Computed values

LDA run on hexagonal WReS4 (space group P-6m2, no. 187) finished: D(E) averaged from about 0.2 eV below to about 0.2 eV above E_F = 0.571 states/eV per atom
PBE run on monoclinic In2Si2O7 (space group C2/m, no. 12), biaxially strained by +2% in the (001) plane (remark: doubtful) finished: m_h* (harmonic average over directions) = 4.059 m₀